orthorhombic Cs3RbPt2Bi4 (space group Amm2, No. 38) was studied in PBEsol (remark: doubtful), where its hole effective mass (harmonic mean over directions) equals 0.241 m₀.